DFT results

K2IrMoO6 (space group P4/mmm, No. 123) by DFT-PBE -> shear sound speed (polycrystalline) 3.981 km s⁻¹, θ_D from the mean sound velocity 571.0 K
Zn4Te2SSe (space group C2, No. 5), C2-ordered by PET-OMat-S (machine-learned potential) -> shear sound speed (polycrystalline) 2.198 km s⁻¹, θ_D from the mean sound velocity 247.8 K
Al2AsSb (space group P-4m2, No. 115) by vdW-DF-cx -> shear sound speed (polycrystalline) 2.876 km s⁻¹, θ_D from the mean sound velocity 319.6 K
WPt (space group Pmma, No. 51) by DFT-PBE -> shear sound speed (polycrystalline) 2.708 km s⁻¹, θ_D from the mean sound velocity 360.2 K